First-principles data

According to r2SCAN+rVV10, the band of the torsion of OH bonded to Hf (one mode per cell) at the reacting site before the step Hf-O-H* + Ti(OMe)4 → Hf-O-Ti(OMe)3* + MeOH (earlier: HfCl4 binds at O-H and loses Cl as HCl, then H2O replaces the grafted group's Cl with OH, releasing HCl (three times)) on Q³ α-cristobalite SiO2(101) surface (4.9 SiOH nm⁻²) (1.6 nm² surface cell) (remark: less sure, as it couples to atoms that were held) has a share of the assigned vibration in the band of 76 %.

According to r2SCAN+rVV10, the band of the bend of CH bonded to two C and Ru (mixed with the C-C stretch of CH bonded to two C and Ru; the 5th highest in wavenumber of 7 such; one mode per cell) at the reacting site after the step RuCp2 → Ru(C5H5)* + C5H5* on bare Ru(0001) surface (1.0 nm² surface cell) (remark: the product may have lower forms) has a share of the assigned vibration in the band of 44 %.